| Formula | Symmetry | Functional | L* (CIELAB colour) | Colour parameter a* | CIELAB b* | CIELAB chroma |
|---|---|---|---|---|---|---|
| MgAg2In | P63/mmc, No. 194 | DFT (r2SCAN) | 85 | 4 | -3 | 5 |
| Hf3Ag2 | I4/mmm, No. 139 | DFT (r2SCAN) | 79 | 2 | 3 | 4 |
| Pd8Ge2As | C2/m, No. 12 | DFT (r2SCAN) | 78 | -2 | 6 | 7 |
| Sc2IrSi | Amm2, No. 38 | DFT (r2SCAN) | 81 | -1 | 11 | 11 |